{"formula": "ordered PdGa0.25Al0.75", "sg": "R3, rhombohedral", "case": "neutral palladium-on-gallium antisite (Pd_Ga), 32-atom simulation cell", "xc": "r2SCAN", "mean outward displacement of first-shell atoms from the defect site [angstrom]": 0.105, "largest displacement of a host atom [angstrom]": 0.170}
{"formula": "ordered YGa1.5Al1.5", "sg": "Pmmm, orthorhombic", "case": "neutral gallium-on-yttrium antisite (Ga_Y), 32-atom simulation cell", "xc": "r2SCAN", "mean outward displacement of first-shell atoms from the defect site [angstrom]": -0.103, "largest displacement of a host atom [angstrom]": 0.132}
{"formula": "LaHfAu2Ga2", "sg": "Amm2", "case": "neutral Ga vacancy, 24-atom cell", "xc": "r2SCAN", "mean outward displacement of first-shell atoms from the defect site [angstrom]": -0.028, "largest displacement of a host atom [angstrom]": 0.516}
{"formula": "La6CuSe5", "sg": "C2/m, monoclinic", "case": "neutral selenium vacancy (V_Se) (site 3 of 3), 36-atom simulation cell", "xc": "r2SCAN", "mean outward displacement of first-shell atoms from the defect site [angstrom]": -0.001, "largest displacement of a host atom [angstrom]": 0.038}
{"formula": "Sc4Ru3Pd", "sg": "P4/mmm, tetragonal", "case": "neutral palladium vacancy (V_Pd), 32-atom simulation cell", "xc": "r2SCAN", "mean outward displacement of first-shell atoms from the defect site [angstrom]": -0.049, "largest displacement of a host atom [angstrom]": 0.049}
{"formula": "HfZr6In", "sg": "P4/mmm", "case": "neutral Zr vacancy (next to 4 Hf and 8 Zr), 32-atom cell", "xc": "r2SCAN", "mean outward displacement of first-shell atoms from the defect site [angstrom]": -0.002, "largest displacement of a host atom [angstrom]": 0.023}
{"formula": "Hf2VPd9", "sg": "P4/mmm, tetragonal", "case": "neutral vanadium-on-palladium antisite (site 1 of 4), 24-atom simulation cell", "xc": "PBEsol", "mean outward displacement of first-shell atoms from the defect site [angstrom]": -0.018, "largest displacement of a host atom [angstrom]": 0.039}
{"formula": "MgPb2SSe2", "sg": "P3m1, trigonal", "case": "neutral lead-on-sulfur antisite (Pb_S), 24-atom simulation cell", "xc": "r2SCAN", "mean outward displacement of first-shell atoms from the defect site [angstrom]": 0.147, "largest displacement of a host atom [angstrom]": 0.321}
{"formula": "CaIrNi", "sg": "C2/m, monoclinic", "case": "neutral nickel-on-iridium antisite (Ni_Ir), 36-atom simulation cell", "xc": "r2SCAN", "mean outward displacement of first-shell atoms from the defect site [angstrom]": -0.017, "largest displacement of a host atom [angstrom]": 0.044}
{"formula": "Hg2WO4", "sg": "C2/c, monoclinic", "case": "neutral mercury vacancy (V_Hg), 28-atom simulation cell", "xc": "PBEsol", "remark": "doubtful: the result may have an error that comes from the set-up or the analysis", "mean outward displacement of first-shell atoms from the defect site [angstrom]": -0.005}
{"formula": "Hf2ZrInC", "sg": "P4/mmm", "case": "neutral Hf vacancy, 30-atom cell", "xc": "r2SCAN", "mean outward displacement of first-shell atoms from the defect site [angstrom]": 0.016, "largest displacement of a host atom [angstrom]": 0.236}
{"formula": "UCo2Si2", "sg": "Fmmm", "case": "neutral U vacancy, 30-atom cell", "xc": "PBEsol", "mean outward displacement of first-shell atoms from the defect site [angstrom]": -0.006, "largest displacement of a host atom [angstrom]": 0.146}